high-temperature cubic Ni₃Sn
functional: DFT (r2SCAN)
mean Bader basin volume (Ni): 11.7 Å³
mean Bader basin volume (Sn): 15.2 Å³

FeClF (space group P4₂/mmc)
functional: r²SCAN+U
mean Bader basin volume (Fe): 10.7 Å³
mean Bader basin volume (Cl): 25.5 Å³
mean Bader basin volume (F): 14.8 Å³

Rh₂MnIn (space group P4/mmm)
functional: DFT (r2SCAN)
mean Bader basin volume (Rh): 17.9 Å³
mean Bader basin volume (Mn): 11.1 Å³
mean Bader basin volume (In): 14.3 Å³

BaRuInP (space group P4/nmm)
functional: r²SCAN+rVV10
mean Bader basin volume (Ba): 29.1 Å³
mean Bader basin volume (Ru): 16.9 Å³
mean Bader basin volume (In): 33.8 Å³
mean Bader basin volume (P): 21.5 Å³

EuRhAl4Si2 (space group P4/mmm)
functional: DFT (r2SCAN)
mean Bader basin volume (Eu): 19.2 Å³
mean Bader basin volume (Rh): 36.6 Å³
mean Bader basin volume (Al): 8.0 Å³
mean Bader basin volume (Si): 27.7 Å³

NaBa₂Cu₃S₅ (space group C2/m)
functional: DFT (r2SCAN)
mean Bader basin volume (Na): 9.1 Å³
mean Bader basin volume (Ba): 25.9 Å³
mean Bader basin volume (Cu): 12.5 Å³
mean Bader basin volume (S): 27.3 Å³

RbCON₄H (space group P1̄)
functional: DFT (r2SCAN)
mean Bader basin volume (Rb): 27.3 Å³
mean Bader basin volume (C): 4.8 Å³
mean Bader basin volume (O): 19.0 Å³
mean Bader basin volume (N): 14.2 Å³
mean Bader basin volume (H): 2.2 Å³

TaPd₈Zn₂ (space group C2/m)
functional: DFT (r2SCAN)
mean Bader basin volume (Ta): 12.7 Å³
mean Bader basin volume (Pd): 15.9 Å³
mean Bader basin volume (Zn): 11.5 Å³

Tl2AuCl4 (space group P4/mmm)
functional: r²SCAN+rVV10
mean Bader basin volume (Tl): 29.5 Å³
mean Bader basin volume (Au): 24.0 Å³
mean Bader basin volume (Cl): 28.9 Å³

C₁₈H₁₂FNO₃ (space group P1̄)
functional: r²SCAN+rVV10
mean Bader basin volume (C): 9.3 Å³
mean Bader basin volume (H): 5.9 Å³
mean Bader basin volume (O): 16.4 Å³
mean Bader basin volume (N): 11.3 Å³
mean Bader basin volume (F): 15.6 Å³

NbSi (space group Pnma)
functional: DFT (r2SCAN)
mean Bader basin volume (Nb): 14.6 Å³
mean Bader basin volume (Si): 16.1 Å³

RaLa₂F₈ (space group C2/m)
functional: DFT (r2SCAN)
mean Bader basin volume (Ra): 27.1 Å³
mean Bader basin volume (La): 17.6 Å³
mean Bader basin volume (F): 14.9 Å³

CsNiF₃ (space group R3̄m)
functional: r²SCAN+U
mean Bader basin volume (Cs): 31.2 Å³
mean Bader basin volume (Ni): 8.9 Å³
mean Bader basin volume (F): 13.7 Å³

cadmium chlorapatite (Cd₅(PO₄)₃Cl)
functional: DFT (r2SCAN)
mean Bader basin volume (Cd): 14.2 Å³
mean Bader basin volume (P): 2.8 Å³
mean Bader basin volume (O): 13.6 Å³
mean Bader basin volume (Cl): 24.2 Å³

RbNa2TaO4 (space group I-42m)
functional: DFT (r2SCAN)
mean Bader basin volume (Rb): 25.1 Å³
mean Bader basin volume (Na): 9.3 Å³
mean Bader basin volume (Ta): 12.1 Å³
mean Bader basin volume (O): 19.6 Å³

Na2Rh2SnO6 (space group C2/m)
functional: DFT (r2SCAN)
mean Bader basin volume (Na): 8.2 Å³
mean Bader basin volume (Rh): 12.4 Å³
mean Bader basin volume (Sn): 10.5 Å³
mean Bader basin volume (O): 13.7 Å³

Hf₅Fe₄Co (space group P4/mmm)
functional: DFT (r2SCAN)
mean Bader basin volume (Hf): 13.9 Å³
mean Bader basin volume (Fe): 17.1 Å³
mean Bader basin volume (Co): 17.3 Å³

Hf₃Cu₂Zn₃ (space group P6̄2m)
functional: DFT (r2SCAN)
mean Bader basin volume (Hf): 15.1 Å³
mean Bader basin volume (Cu): 16.9 Å³
mean Bader basin volume (Zn): 18.1 Å³

Ba₂CaAg₂ (space group P4/mbm)
functional: DFT (r2SCAN)
mean Bader basin volume (Ba): 33.6 Å³
mean Bader basin volume (Ca): 31.6 Å³
mean Bader basin volume (Ag): 42.5 Å³

Na2Tl2OsO6 (space group C2/m)
functional: DFT (r2SCAN)
mean Bader basin volume (Na): 8.2 Å³
mean Bader basin volume (Tl): 25.6 Å³
mean Bader basin volume (Os): 9.2 Å³
mean Bader basin volume (O): 15.1 Å³

Cu₇Ag (space group P4/mmm)
functional: DFT (r2SCAN)
mean Bader basin volume (Cu): 11.7 Å³
mean Bader basin volume (Ag): 15.4 Å³

KTl₂AsI₆ (space group R3)
functional: r²SCAN+rVV10
mean Bader basin volume (K): 21.8 Å³
mean Bader basin volume (Tl): 36.4 Å³
mean Bader basin volume (As): 18.3 Å³
mean Bader basin volume (I): 50.3 Å³

V4Cr2Mn3 (space group P-3m1)
functional: DFT (r2SCAN)
mean Bader basin volume (V): 11.4 Å³
mean Bader basin volume (Cr): 13.5 Å³
mean Bader basin volume (Mn): 14.6 Å³

LaMgGa (space group Pnma)
functional: DFT (r2SCAN)
mean Bader basin volume (La): 26.6 Å³
mean Bader basin volume (Mg): 9.0 Å³
mean Bader basin volume (Ga): 40.9 Å³

Co3In2Ge2 (space group C2/m)
functional: DFT (r2SCAN)
mean Bader basin volume (Co): 12.9 Å³
mean Bader basin volume (In): 19.8 Å³
mean Bader basin volume (Ge): 16.6 Å³

Na₃Ce₂AgSe₆ (space group C2/m)
functional: r²SCAN+rVV10
mean Bader basin volume (Na): 9.5 Å³
mean Bader basin volume (Ag): 20.6 Å³
mean Bader basin volume (Ce): 19.3 Å³
mean Bader basin volume (Se): 36.0 Å³

KEuPO4 (space group Pnma)
functional: DFT (r2SCAN)
mean Bader basin volume (K): 17.1 Å³
mean Bader basin volume (Eu): 18.1 Å³
mean Bader basin volume (P): 2.8 Å³
mean Bader basin volume (O): 15.0 Å³

Rb2GeTeS2 (space group C2/m)
functional: r²SCAN+rVV10
mean Bader basin volume (Rb): 29.6 Å³
mean Bader basin volume (Ge): 15.5 Å³
mean Bader basin volume (Te): 51.5 Å³
mean Bader basin volume (S): 36.6 Å³

C₈H₁₄N₄O (space group P1̄)
functional: r²SCAN+rVV10
mean Bader basin volume (C): 8.0 Å³
mean Bader basin volume (H): 6.1 Å³
mean Bader basin volume (O): 18.1 Å³
mean Bader basin volume (N): 13.8 Å³

Na₄Tl₃InO₈ (space group R3̄m)
functional: DFT (r2SCAN)
mean Bader basin volume (Na): 8.1 Å³
mean Bader basin volume (Tl): 15.7 Å³
mean Bader basin volume (In): 12.1 Å³
mean Bader basin volume (O): 14.9 Å³

Mg3Ir2H12 (space group Cm)
functional: DFT (r2SCAN)
mean Bader basin volume (Mg): 5.7 Å³
mean Bader basin volume (Ir): 21.1 Å³
mean Bader basin volume (H): 7.2 Å³

InRuSbO6 (space group P42nm)
functional: DFT (r2SCAN)
mean Bader basin volume (In): 11.2 Å³
mean Bader basin volume (Ru): 10.9 Å³
mean Bader basin volume (Sb): 9.4 Å³
mean Bader basin volume (O): 12.3 Å³